Calculated properties

HSE run on ZrCs2O3 in Cmcm, #63 finished: static εr = 17
r2SCAN+rVV10 run on Li2SiF6 in P321, #150 finished: static εr = 6